Calculated properties

Within DFT-HSE06, a Sc–N defect pair (ScHf–NO) in polar orthorhombic hafnium oxide [Pca2<sub>1</sub>] (charge +1, spin 1/2, on the O site with 3 Hf at a mean 2.10 Å, about C1 symmetry, nucleus: Sc with 6 O at 1.99 to 2.27 Å and 1 N at 2.08 Å, part of the defect, 2.08 Å from the atom with the most spin) (remark: transition-metal guests' couplings missed their lab check; the electron may be partly the host's own) is found to have a ⁴⁵Sc principal hyperfine coupling constant (smallest in magnitude) of -1.52 MHz, an intermediate-magnitude principal value of the ⁴⁵Sc hyperfine tensor of -10.7 MHz, a principal ⁴⁵Sc hyperfine coupling constant (largest in magnitude) of -12.6 MHz and a ⁴⁵Sc hyperfine A<sub>iso</sub> (core-polarization term) of 0.35 MHz.